DFT results

r2SCAN on r2SCAN+rVV10 geometries predicts that a free-standing (001) film of 6 cation layers cut from polar orthorhombic (Pca21) ZrO2 (polar axis c, 1×2 cell, with 2 × (OH⁻ added on the positive face and H⁺ added on the negative face), doped with 2 Sm for Zr and 1 O vacancy per 53 Å² cell, dopants in the outermost cation layer at the polarization's negative face) (remark: the same calculation in r2SCAN+rVV10 missed its lab check; the doped film is only metastable with the dopants in the middle; includes a rearrangement of a face with the dopants in the middle) has a dopant segregation energy referenced to the mid-film site, negative when segregation is favored of -0.370 eV per Sm.